With r2SCAN+rVV10, we obtain for Y4BiPTe2 (P2/m) an interband ε2 (3 eV) of 7.2 and an interband ε2 (5 eV) of 9.5.
With r2SCAN, we obtain for Hf2ZrIrAg2Al3 (Amm2) an interband ε2 (0.5 eV) of 47, an interband ε2 (0.75 eV) of 30, an interband ε2 (1 eV) of 29, an interband ε2 (1.25 eV) of 28, an interband ε2 (1.5 eV) of 24 and an interband ε2 (2 eV) of 15.
With r2SCAN, we obtain for TbH3 (Fm-3m) an interband ε2 (3 eV) of 11 and an interband ε2 (5 eV) of 5.8.
With r2SCAN, we obtain for Y4Ru2Rh (R-3m) an interband ε2 (0.5 eV) of 45, an interband ε2 (0.75 eV) of 58, an interband ε2 (1 eV) of 42, an interband ε2 (1.25 eV) of 33, an interband ε2 (1.5 eV) of 26 and an interband ε2 (2 eV) of 15.
Calculations on Sr3Cu4Si2 (C2/m) with r2SCAN yield an interband ε2 (0.5 eV) of 56, an interband ε2 (0.75 eV) of 29, an interband ε2 (1 eV) of 25, an interband ε2 (1.25 eV) of 22, an interband ε2 (1.5 eV) of 21 and an interband ε2 (2 eV) of 14.
Calculations on TiW4Si10 (I4/mmm) with r2SCAN yield an interband ε2 (3 eV) of 20 and an interband ε2 (5 eV) of 23.
With r2SCAN, we obtain for LaMn2Si2B (P4/mmm) an interband ε2 (0.5 eV) of 31, an interband ε2 (0.75 eV) of 27, an interband ε2 (1 eV) of 25, an interband ε2 (1.25 eV) of 26, an interband ε2 (1.5 eV) of 25 and an interband ε2 (2 eV) of 17.
Calculations on Dy2Mo3Si4 (P21/c) with r2SCAN yield an interband ε2 (3 eV) of 16 and an interband ε2 (5 eV) of 10.